{"formula": "H2S on the chlorinated monoclinic HfO2 (-111) surface (Cl: 2.3 terminal, 6.9 bridging per nm²)", "case": "coverage 0.76 per nm², intact", "xc": "rev-vdW-DF2//r2SCAN+rVV10", "remark": "not checked against measurements", "E_ads (negative for stable adsorption) [eV]": -0.23}
{"formula": "Hf(NEt2)4 adsorbed on amorphous SiO2 with 4.1 Si-CH3 per nm²", "case": "coverage 0.34 per nm², intact", "xc": "RPBE-D3//r2SCAN+rVV10", "remark": "not checked against measurements; one small patch, and a learned potential made the glass", "E_ads (negative for stable adsorption) [eV]": -0.85}
{"formula": "CF2 adsorbed on Si(100)-(2×1), with one F on each dimer atom", "case": "coverage 0.85 per nm², intact", "xc": "r2SCAN+rVV10", "remark": "not checked against measurements; at best metastable, as a reacted form is lower in r2SCAN+rVV10", "E_ads (negative for stable adsorption) [eV]": -0.38}
{"formula": "SiH4 adsorbed on amorphous Al2O3 with 7.2 F per nm²", "case": "coverage 0.90 per nm², intact", "xc": "ωB97M-V//r2SCAN+rVV10", "remark": "not checked against measurements; one small patch, and a learned potential made the glass; the surface is metastable, as it has a lower form", "E_ads (negative for stable adsorption) [eV]": -0.46}